Simulation summary

PBEsol on HSE06 geometries run on 4H-SiC (space group P6_3mc), S–Be complex (S_C–Be_Si), 4H polytype, charge +1, spin 1/2, on the hexagonal site of Si and the quasi-cubic site of C, about C1 symmetry, nucleus: C with 4 Si at 1.88 to 1.89 Å, 2.98 Å from the atom with the most spin finished: isotropic ¹³C hyperfine coupling constant = 4.70 MHz, b(¹³C) (where A∥ = a + 2b) = 4.84 MHz, net unpaired spin inside the atomic Voronoi polyhedron = 0.044 electrons
PBEsol on HSE06 geometries run on diamond (C), W substitutional, charge -1, spin 1/2, about D2d symmetry, nucleus: C with 4 C at 1.50 to 1.56 Å, 2.6 Å from the atom with the most spin, mean of 8 alike finished: isotropic ¹³C hyperfine coupling constant = 12.9 MHz, b(¹³C) (where A∥ = a + 2b) = 1.23 MHz, net unpaired spin inside the atomic Voronoi polyhedron = 0.010 electrons